Simulation summary

Pd₃S₂(101̄1) surface (R32, no. 155), film 4.4 angstroms in thickness / r2SCAN+SOC / work function Φ 4.89 eV